Calculated properties

[r²SCAN] In in place of Cu at the Σ = 5 (310) symmetric tilt grain boundary (tilt axis [001]) in θ-CuAl2, solute coverage of one atom per 0.91 nm² (remark: not checked against measurements): E_seg at the most stable segregation site, relative to a substitutional site in bulk CuAl2 (negative if bound) = -0.30 eV